Calculated properties

[r²SCAN with HSE06 band edges] MgBeO₂ in No. 33, Be_{Mg} center, defect formation energy minimized over growth conditions: defect formation energy of the +1 charge state for EF at the valence band edge = -0.79 eV, defect formation energy of the 0 charge state for EF at the valence band edge = 0.29 eV
[r²SCAN with HSE06 band edges] MoO3 in Pna21, F on O's site, site 4a at 0.2 0.29 0.46, in the growth that favours it most (remark: further charges may be stable): formation energy (EF = Eg/2) = -0.90 eV
[r²SCAN] BaNb7O9 in P4/mmm, dilute Cu solute (remark: it replaces Nb; with a chemical potential of -0.13 eV for the replaced atom): enthalpy of solution from the pure element = 2.21 eV
[r²SCAN] aluminum diboride in No. 191, V_{B}⁰ center, boron-rich environment: unrelaxed defect formation energy = 2.61 eV
[r²SCAN] CaPd₄Ag in No. 216, (110) facet, terminated by half a plane of Pd over CaPd₂Ag: E_vac − EF = 4.14 eV
[r²SCAN on a learned potential's paths] BaSr₃Ti₄O₁₂ in No. 123, oxygen vacancy (V_{O}) diffusion, ion charge: -2, path: the easiest that leads in all three directions: 3D migration barrier = 1.11 eV
[r²SCAN with HSE06 band edges] MgZn₇O₈ in No. 8, Co_{Mg} center, defect formation energy minimized over growth conditions: defect formation energy of the +2 charge state for EF at the valence band edge = -1.72 eV, defect formation energy of the +1 charge state for EF at the valence band edge = -1.38 eV, defect formation energy of the 0 charge state for EF at the valence band edge = 0.14 eV
[r²SCAN+rVV10 with HSE06 band edges] ZnTe in F-43m, Cu on Zn's site, in the growth that favours it most: formation energy (EF = Eg/2) = -0.25 eV
[HSE] Ba3Er2Cu2PtO10 in C2/m, (100) surface, ending in ErO2 over O, from the bulk band edges (remark: 4f levels left out): ionisation energy = 4.46 eV
[r²SCAN+rVV10 with HSE06 band edges] K2NiF4-type rubidium tetrachlorocadmate, Cdᵢ center (remark: further charges may be stable): transition level ε(2+/0) measured from the VBM = 3.22 eV, transition level ε(2+/0) measured down from the CBM = 1.37 eV
[r²SCAN+rVV10] Cu₃O₂(AsF₆) in No. 12, (100) facet, terminated by 2 F over F and, on the other side, terminated by O over 2 Cu: average surface energy = 0.63 J m-2, mean tensile surface stress τ (in-plane average) = 0.2 N/m
[r²SCAN] 2H-tungsten diselenide, V_{Se}-V_{Se} pair: lowest total energy found for defects 4.68 Å apart minus that of the nearest pair in the 0 charge state = 0.73 eV, lowest total energy found for defects 4.93 Å apart minus that of the nearest pair in the 0 charge state = 0.55 eV